Simulation summary

formula; space group; method; remark; magnetic moment [μ_B/atom]
Sc2Ti3Co3Pd12; R-3m; r2SCAN; the magnetic order is undecided; 0.18
Zn3O; C2; r2SCAN; -; 0.00
N-phase sodium niobate; -; r2SCAN; -; 0.00
ZnFeAl₂Te₆; P2, No. 3; r2SCAN+rVV10; -; 0.01